Task: estimate the PBE+D3 result for Bi2SbAsS4I4 (Pm) (remark: doubtful: it includes the strain energy of another functional's geometry).
Answer: mixing energy relative to BiSbS2I2 and BiAsS2I2 in the Pmc21 structure 1.405 meV atom⁻¹